formula & case & theory & remark & average energy of the lowest majority-spin Nb d-like level in the conduction band referenced to the VBM [eV] & bottom of the lowest majority-spin Nb d level in the conduction band, above the valence band edge [eV] & top of the lowest Nb d level in the majority-spin channel of the conduction band above the valence band maximum [eV] & electron filling of the lowest-lying majority-spin niobium d level within the conduction band [%] & share on Nb of the lowest majority-spin Nb d level in the conduction band [%] \\
\hline
ZnO in the P63mc structure containing 5.9×10²⁰ niobium impurities per cubic centimeter on 1.39% of the zinc lattice positions & neutral dopant superlattice, lattice fixed at the undoped r2SCAN value, C$_{s}$ site, without SOC & TASK on r²SCAN geometries & not checked against measurements; another form is close in energy, and other methods may prefer it & 2.48 & 2.48 & 2.49 & 100 & 76 \\